Computed values

Compound; Symmetry; System; Method; Remark; Result
alpha-MnTe; P63/mmc; -1.5% uniaxial strain along [0001]; PET-OMat-S (machine-learned potential); doubtful: it relaxed to a cell whose proportions differ from the given one's by over 8%; "energy relative to the unstrained structure 0.782 meV/atom; uniaxial tensile stress (negative in compression) -0.803 GPa"
SnSiO4; P2; +1% biaxial strain in the (001) plane; rigid-ion Morse (force field); -; "energy relative to the unstrained structure 0.292 meV/atom; average in-plane normal stress (+ tensile, − compressive) 0.283 GPa"
Ru₂NbTa; P4/mmm, No. 123; -0.8% equibiaxial strain in (001); PET-OMat-S (machine-learned potential); -; "energy relative to the unstrained structure 1.977 meV/atom; average in-plane normal stress (+ tensile, − compressive) -2.457 GPa"
W₃GeSi₅; Fmm2, No. 42; -; SCAN; doubtful: the average over energy may be far from the value at the Fermi level itself, and can even change the other way; density of states within about 0.2 eV of the Fermi energy 0.069 states/eV per atom